Task: estimate the PET-OMat-S (machine-learned potential) result for HfZr3TiN5 (No. 107).
Answer: E_form -1.78 eV/atom

Task: estimate the r2SCAN meta-GGA result for MgY2Au (P4/mmm).
Answer: E_form -0.53 eV/atom

Task: estimate the r2SCAN+SOC result for Zr4Al (No. 87) (remark: doubtful: it includes the strain energy of another functional's geometry).
Answer: E_form -0.19 eV/atom

Task: estimate the PET-MAD-S 1.6+D3(BJ) (machine-learned potential) result for a sheet of ZrSn2S4Se2 (C2/m) (1 layer).
Answer: E_form -0.87 eV/atom

Task: estimate the r2SCAN+SOC result for CaPdAgZn (No. 160).
Answer: E_form -0.42 eV/atom

Task: estimate the SG4 result for ruthenium monoboride (No. 194) (remark: doubtful: it includes the strain energy of another functional's geometry).
Answer: E_form -0.29 eV/atom

Q: What does PET-MAD-S 1.6 (machine-learned potential) give for Ti4C3Sb (No. 194)?
A: The E_form is -0.96 eV/atom.

Q: What does PET-MAD-S 1.6 (machine-learned potential) give for NbRh2Zn (No. 139) (remark: doubtful: it relaxed to a cell whose proportions differ from the given one's by over 8%)?
A: The E_form is -0.60 eV/atom.

Task: estimate the MACE-MPA-0 (machine-learned potential) result for Ti2Co3Cu3 (No. 69).
Answer: E_form -0.16 eV/atom

Task: estimate the r2SCAN meta-GGA result for a sheet of Sc4C2F3 (No. 164) (1L nanosheet) (remark: doubtful: it includes the strain energy of another functional's geometry).
Answer: E_form -2.34 eV/atom

Task: estimate the PBEsol+D3(BJ) result for Sr3Al2SnO9 (No. 164) (remark: doubtful: it includes the strain energy of another functional's geometry).
Answer: E_form -2.71 eV/atom

Task: estimate the DFT-LDA result for AgAuHgO4 (No. 2) (remark: doubtful: it includes the strain energy of another functional's geometry).
Answer: E_form -0.40 eV/atom